Calculated properties

| Formula | Symmetry | Case | Functional | Result |
|---|---|---|---|---|
| RbCdInCl6 | P312 | - | optPBE-vdW | K<sub>0</sub> 18 GPa |
| Na2ScBiSe2S2 | P2/m | - | v2-sregTM | harmonic average of the effective mass of holes over crystal directions 0.441 m₀; median optical excitation energy 4.397 eV |
| CoSr<sub>2</sub>PO<sub>6</sub> | Fm-3m | - | PET-OMat-S (machine-learned potential) | K<sub>0</sub> 131 GPa |
| C<sub>2</sub>H<sub>4</sub>Sb<sub>4</sub> | P2<sub>1</sub>/c | biaxial ε<sub>∥</sub> = +1%, (010) plane | optB88-vdW | electronic density of states near the Fermi level (within about 0.4 eV) 0.151 states/eV per atom |
| ordered BaMgSi<sub>0.5</sub>Ge<sub>0.5</sub> | Pmc2<sub>1</sub> | - | PBEsol | heat of formation -0.47 eV/atom |
| half-Heusler CoVGe | - | - | WC | G<sub>VRH</sub> 97.66 GPa; Young's modulus (Voigt–Reuss–Hill average) 251.7 GPa; ΔE relative to P4/nmm -347.1 meV per atom; isotropic Poisson ratio (VRH) 0.288; v<sub>L</sub> (polycrystal) 6.661 km s⁻¹ |
| Mo<sub>2</sub>NbS<sub>3</sub>Se<sub>3</sub> | P3m1 | - | r2SCAN+D3(BJ) | volume per atom 19.5 Å^3/atom |
| NiMo<sub>2</sub>W | P4/mmm | - | PBEsol | computed electronic band gap 0.00 eV |